Computed values

According to BEEF-vdW on rescaled rev-vdW-DF2 geometries, S occupying a single Si vacancy 3.1 Å below the δ-Ni<sub>2</sub>Si(100) surface with Ni termination (axes chosen so that b < a < c) (remark: the same calculation in rev-vdW-DF2 missed its lab check on pure metals) has an E<sub>segr</sub> from a like site at 3.5 Å depth to this site (negative if exothermic) of -0.07 eV. According to DFT (r2SCAN), the 12 O atoms (those within 4 Å of the defect) at interstitial H (charge -1; as H on metal; nearest metals In at 1.8 Å, In at 1.9 Å, Ga at 3.1 Å, In at 3.2 Å and In at 3.4 Å) in non-crystalline In-Ga oxide of metal composition In:Ga = 3:1 (remark: not checked against measurements; a learned potential made the glass; usually not the lowest form at this charge; includes a lasting rearrangement of the glass; without the cell's charged background, about 0.2 eV higher per unit of positive charge) has an initial-state ⟨E<sub>B</sub>(defect) − E<sub>B</sub>(no defect)⟩ for the O 1s level of the same atoms of -0.14 eV. According to transition-state theory on rev-vdW-DF2//r2SCAN+rVV10, the reaction O-Ru(EtCp)* + H2O + H2O → O-Ru(OH)* + EtCpH + H2O (co-reactant's ligand exchange; following O-H* + Ru(EtCp)(dmpd) → O-Ru(EtCp)* + Hdmpd; the grafted Ru is bonded to one O and one OH of the surface; dmpd = 2,4-dimethylpentadienyl) on α-cristobalite SiO<sub>2</sub>(101) with 4.9 Q3 silanols (single Si-OH) per nm² (1.63 nm² surface cell) (remark: r2SCAN+rVV10 missed its lab check on barriers; a lower path may exist; a spin crossing wasn't calculated; the products lie above the transition state) has a log₁₀ of the first-order rate constant for reaction from the adsorbed state, in s⁻¹, at 100 °C of -1.6, a log₁₀ of the first-order rate constant for reaction from the adsorbed state, in s⁻¹, at 200 °C of 1.4, a log₁₀ of the first-order rate constant for reaction from the adsorbed state, in s⁻¹, at 300 °C of 3.3 and a log₁₀ of the first-order rate constant for reaction from the adsorbed state, in s⁻¹, at 400 °C of 4.7. At the r2SCAN with HSE06 band edges level, Er on Ga's site in β-Ga2O3 (C2/m) (on the 4i site with 6 O neighbours at a mean 2.00 Å, with the pure elements as reservoirs) (remark: the guest's 4f shell is frozen; not checked against measurements) shows a formation energy with the Fermi level at midgap of -3.46 eV and an equilibrium charge state for a mid-gap Fermi level of 0.00 e. At the DFT (r2SCAN) level, a Zn atom (bonded to 4 O; 3.64 Å from the defect) at an O vacancy holding two H (charge 0; as two H on metals; the missing O was bonded to 1 In and 3 Zn; nearest metals Zn at 1.9 Å, Zn at 2.1 Å, Zn at 2.2 Å, In at 2.3 Å and Zn at 3.0 Å) in amorphous In-Zn oxide (In:Zn = 1:3) (remark: such values missed their lab check; a learned potential made the glass; the sign means little, as η is near 1) shows a ⁶⁷Zn NMR quadrupolar coupling parameter C_Q of 17.5 MHz and an electric field gradient asymmetry parameter of 0.99. According to optB88-vdW//rev-vdW-DF2, a (1 1 1) slab of Rh<sub>2</sub>Si (Pnma) (outer planes as cut: Si/Si/Rh/Rh at depths of 0.0/0.2/0.8/1.0 Å, axes: 5.5 × 3.9 × 7.4 Å) (remark: not checked against measurements) has a work function Φ of 5.1 eV. According to transition-state theory on rev-vdW-DF2//r2SCAN+rVV10, MoOCl4 adsorbed on model native oxide of Mo: a-MoO<sub>3</sub>, 4.1 OH nm⁻² (1.46 nm² supercell) (remark: not checked against measurements; one patch of a glass that a learned potential made) has an activation energy for molecular desorption from the Arrhenius equation at 250 °C of 0.67 eV, a base-10 logarithm of the rate constant for desorption of the intact molecule in s⁻¹ at 150 °C of 9.1, a base-10 logarithm of the rate constant for desorption of the intact molecule in s⁻¹ at 250 °C of 10.6, a base-10 logarithm of the rate constant for desorption of the intact molecule in s⁻¹ at 350 °C of 11.6 and a base-10 logarithm of the rate constant for desorption of the intact molecule in s⁻¹ at 450 °C of 12.4. At the B2GP-PLYP-D3(BJ)//ωB97X-D3(BJ) level, gaseous SeMe(vinyl) (name: methyl(vinyl)selenium) (remark: not checked against measurements) shows a VIE of 8.15 eV and an ionization energy (adiabatic) of 8.02 eV. At the transition-state theory on optB88-vdW//r2SCAN+rVV10 level, the reaction CH3O3S* → CH3O2S* + O* at a full inhibitor layer of methanesulfonic acid (bound by MeSO3H → CH3SO3* + ½ H2; 6.1 per nm²) on bare W(110) surface (1.48 nm² supercell) (remark: r2SCAN+rVV10 missed its lab check on layers' densities and losses; faster ways of decomposing weren't searched; the products may lie far above their lowest places) shows a log10 of the net turnover frequency in s⁻¹ at 150 °C, neglecting competing reactions of 0.5, a log10 of the net turnover frequency in s⁻¹ at 250 °C, neglecting competing reactions of 3.0, a log10 of the net turnover frequency in s⁻¹ at 350 °C, neglecting competing reactions of 4.7 and a log10 of the net turnover frequency in s⁻¹ at 450 °C, neglecting competing reactions of 5.9. At the PBE0-D3(BJ)//ωB97X-D3(BJ) level, gaseous WO2I2 (name: diiododioxotungsten) (remark: not checked against measurements) shows a VIE of 9.94 eV, an ionization energy (adiabatic) of 10.04 eV and an EA_ad of 2.43 eV. According to RPA+rSE@PBEsol//r2SCAN+rVV10, SiMe3(NMe2) adsorbed on fluorinated monoclinic HfO2(-111), with 18.3 F per nm² (coverage 0.76 per nm², intact) (remark: not checked against measurements; the surface is metastable, as it has a lower form; a bond of the surface opens) has an adsorption energy (negative if bound) of -1.04 eV. According to r2SCAN+rVV10, freestanding 1T-SnS<sub>2</sub> monolayer with one Bi adatom (remark: depends on the cell's size; not checked against measurements) has a binding energy of the free neutral atom to the sheet (positive if bound) of 0.92 eV.